DFT results

Compound; Theory; Result
Si₀.₅Ge₀.₅/amorphous Ti₀.₅₀(Si,Ge)0.50 interface (sample 4) with In in place of Si at site 1 of layer 3 (neighboring atoms: 3 Ge and 1 Si); PET-MAD (a learned potential, unrelaxed); impurity segregation energy from the bulk -0.216 eV
oxygen on Re(0001) at +10.5% strain; PET-MAD (a learned potential); "O adsorption energy at 1/4 ML coverage -5.19 eV; adsorption energy E_ads of the O added between 1/4 and 1/2 ML -4.83 eV; energy of adsorption of additional oxygen from 1/2 up to 1 monolayer coverage -4.01 eV; out-of-plane O vibration frequency at 1/4 monolayer 476 cm⁻¹"
(11-24) grain boundary of ruthenium; DFT-r2SCAN; "grain boundary energy per unit area 1.94 J/m2; grain-boundary free volume 0.342 angstrom; specific GB resistivity γ 0.7828 fΩ m²"
Si₀.₅Ge₀.₅/amorphous Ti₀.₃₃(Si,Ge)0.67 interface (sample 4) with B in place of Si at site 1 of layer 5 (neighboring atoms: 1 Ge and 3 Si); r²SCAN (VASP, relaxed); "impurity segregation energy from the bulk -0.284 eV; change in electron Schottky barrier height 0.962 eV; volume change on adding the dopant -11.4 Å^3"
S-doped a-Ti₀.₅₀Si₀.₅₀/Si contact (wide sample 2, dopant on Si site 1 in the film, next to 2 Ti + 4 Si); a tunnelling model on HSE06 + spin-orbit coupling; log₁₀ of the contact resistance-area product in Ω·cm² -9.24
O hopping along Si⁴⁺-O-Si⁴⁺ in amorphous SiO2 with an oxygen vacancy (across 40: Si-O-Si 150°); PET-MAD (a learned potential); "reaction energy of the hop 0.000183 eV; activation energy for migration 0.653 eV"
O/Al(111) at +0.8% strain; PET-MAD (a learned potential); "O adsorption energy at 1/4 ML coverage -5.42 eV; adsorption energy E_ads of the O added between 1/4 and 1/2 ML -5.73 eV; energy of adsorption of additional oxygen from 1/2 up to 1 monolayer coverage -6.13 eV; out-of-plane O vibration frequency at 1/4 monolayer 387 cm⁻¹"
gallium incorporated in the film on the silicon site surrounded by 7 titanium and 2 silicon atoms (site 8) in sample 23 of silicon contacted with amorphous Ti₀.₅₀Si₀.₅₀; PET-MAD (a learned potential, unrelaxed); impurity segregation energy from the bulk 0.234 eV
Σ13(320) GB in Mo with C_i at sites 2 and 3 and C_Mo at the tight site; PET-MAD (a learned potential); "energy of segregation per defect -1.60 eV; grain boundary energy per unit area -0.459 J/m2; grain-boundary free volume 0.509 angstrom"
O/Mo(1 ML)/W(110) (30 L O₂ dosed at 400 K); the mean of r²SCAN and BEEF-vdW; "incremental adsorption energy per atom for the last O atoms -3.26 eV; average O adsorption energy -3.93 eV"
Ga substituting for Ge in an amorphous Ti₀.₅₀(Si,Ge)0.50 contact film on Si₀.₅Ge₀.₅ (sample 3, site 13, 8 Ti and 1 Si neighbors); HSE06 (VASP, unrelaxed); "impurity segregation energy from the bulk -0.305 eV; change in electron Schottky barrier height -0.0215 eV"
S substituting for Ge in plane 4 (site 5, 1 Ge and 3 Si neighbors) at the a-Ti₀.₅₀(Si,Ge)0.50/Si₀.₅Ge₀.₅ interface, wide sample 3; HSE06 + spin-orbit coupling; "impurity segregation energy from the bulk -1.54 eV; change in electron Schottky barrier height -0.424 eV"
Cl-doped Ir Σ11(113) grain boundary (substitution at the loose site); PET-MAD (a learned potential); "energy of segregation per defect -2.08 eV; grain boundary energy per unit area -2.25 J/m2; grain-boundary free volume 2.89 angstrom"
O-covered Pt(111) prepared by dosing 30 L of O₂ at 700 K; kinetic Monte Carlo on BEEF-vdW (VASP); oxygen coverage θ_O 0.003 ML
Si(110)/SiO₂ interface (model A, -1.2% strain) with Ga hopping along the O–Si⁴⁺–O segment around site 40 (Si–O–Si bond angles: 160°, 117°); PET-MAD (a learned potential); "formation energy referenced to the atom in crystalline Si 3.62 eV; reaction energy of the hop 1.05 eV"
Si hopping along O-Si⁴⁺-O at a Si(110)/SiO2 interface, model B (around 9: Si-O-Si 130° and 122°); r²SCAN (VASP, relaxed); "formation energy referenced to the atom in crystalline Si 3.89 eV; reaction energy of the hop -1.54 eV"
O-covered Ir(111) prepared by dosing 100 L of O₂ at 300 K; kinetic Monte Carlo on BEEF-vdW (VASP); oxygen coverage θ_O 0.55 ML
P for Si in plane 3 (site 4, with 4 Si as neighbours) at a contact of amorphous Ti0.50Si0.50 on Si, sample 14; HSE06 + spin-orbit coupling; "impurity segregation energy from the bulk -0.912 eV; change in electron Schottky barrier height -0.108 eV"
Sb substituting for Si in plane 3 (site 2, 4 Si neighbors) at the a-Ti₀.₆₂Si₀.₃₈/Si interface, sample 2; HSE06 + spin-orbit coupling; "impurity segregation energy from the bulk -0.601 eV; change in electron Schottky barrier height -0.332 eV"
arsenic incorporated in the film on the silicon site surrounded by 5 titanium and 3 silicon atoms (site 7) in sample 11 of silicon contacted with amorphous Ti₀.₅₀Si₀.₅₀; DFT-r2SCAN; "volume change on adding the dopant 0.918 Å^3; residual ΔE after dopant removal 0.00032 eV; absolute value of the volume change that persists after the dopant is removed 0.077 Å^3"
Mo Σ5(310) GB with interstitial O (site 1), interstitial C (site 2) and substitutional S (compressed site); r²SCAN (our DFT code, on a learned potential's structure); specific GB resistivity γ 1.650 fΩ m²
Σ3(111) GB in W with interstitial B at site 1 in a 3× supercell; PET-MAD (a learned potential, grain ang: 16, relaxed ang: 12); "energy of segregation per defect -2.76 eV; grain boundary energy per unit area 1.52 J/m2; grain-boundary free volume 0.421 angstrom"
B for Si in the film (site 11, with 7 Ti and 2 Si as neighbours) at a contact of amorphous Ti0.50Si0.50 on Si, sample 7; r²SCAN (VASP, relaxed); "impurity segregation energy from the bulk -0.349 eV; change in electron Schottky barrier height -0.0166 eV; volume change on adding the dopant -7.97 Å^3"
a Σ3 twist (110) grain boundary in Cu with S for its roomy atom; PET-MAD (a learned potential); "energy of segregation per defect -0.404 eV; grain boundary energy per unit area 0.53 J/m2; grain-boundary free volume 0.856 angstrom"
hydrogen atom moving along the P–Si⁴⁺–O linkage, with phosphorus in place of one oxygen atom, in model E of amorphous SiO₂ (around site 120, Si–O–Si bond angles of 150° and 153°); PET-MAD (a learned potential); "formation energy referenced to the atom in crystalline Si -2.89 eV; activation energy for migration 1.96 eV"
single B hop via Si⁰-Si²⁺-O (Si(001)/SiO₂ interface, model A, entry #34, r(Si-Si) = 2.38 Å, θ(Si-O-Si) = 142°); HSE06 (CP2K, on a learned potential's structure); "reaction energy of the hop -0.147 eV; activation energy for migration 0 eV"
Σ11 (332) coincidence site lattice (CSL) boundary in Cu; LDA (CP2K, unrelaxed, minimal basis); specific GB resistivity γ 0.1848 fΩ m²
Sb substituting for Si in atomic layer 1 of the interface between amorphous Pt₀.₅₀Si₀.₅₀ and Si (site 1, coordinated by 2 Pt and 2 Si, sample 2); DFT-r2SCAN; "volume change on adding the dopant 11.5 Å^3; residual ΔE after dopant removal 0.0025 eV; absolute value of the volume change that persists after the dopant is removed 0.16 Å^3"
oxygen on a monolayer of Ru on Rh on Ru(0001) at +1% strain; r²SCAN (our DFT code); "O adsorption energy at 1/4 ML coverage -3.25 eV; adsorption energy E_ads of the O added between 1/4 and 1/2 ML -2.71 eV; energy of adsorption of additional oxygen from 1/2 up to 1 monolayer coverage -2.21 eV; Δφ(θ = 1/4 ML) 0.24 eV; out-of-plane O vibration frequency at 1/4 monolayer 498 cm⁻¹"
a (20-21) grain boundary in Ru with O in hole 1 and O in hole 2; r²SCAN (VASP, on a learned potential's structure, coarse mesh); "energy of segregation per defect -1.45 eV; grain boundary energy per unit area -0.941 J/m2"
argon hop along Si⁰–Si²⁺–O, with carbon substituted for the Si⁰ atom, in model A of the Si(001)/SiO₂ interface (entry 15, Si–Si distance of 2.34 Å and Si–O–Si bond angle of 138°); PET-MAD (a learned potential); "formation energy referenced to the atom in crystalline Si -5.37 eV; activation energy for migration 0.275 eV"
P diffusion step along Si³⁺-O-Si⁴⁺ linkage no. 5 (θ(Si-O-Si) = 132°) at the model C (110) Si/SiO₂ interface; DFT-HSE06; "formation energy referenced to the atom in crystalline Si 2.40 eV; reaction energy of the hop 0.223 eV; activation energy for migration 1.73 eV"